First-principles data

Compound  Space group  Method  Density [g/cm³]  Mean distance to the nearest neighbour [Å]  Lattice constant a [Å]  Lattice constant c [Å]  Mean distance from the K site to its 8 nearest neighbours [Å]
Cs3K2Cl5  P4/mmm  PBE  3.236  3.489  4.056  20.41  3.429